Calculated properties

| Crystal | Symmetry | Theory | Result |
|---|---|---|---|
| ZnV3O7 | P-1 | r2SCAN+U | bulk modulus 88 GPa |
| B₂Eu₃O₆ | C2/c | r2SCAN shifted to the HSE06 gap | refractive index at 589 nm (at 31° from a) 2.07; refractive index at 589 nm (along b) 2.08; refractive index at 589 nm (at 41° from c) 2.17 |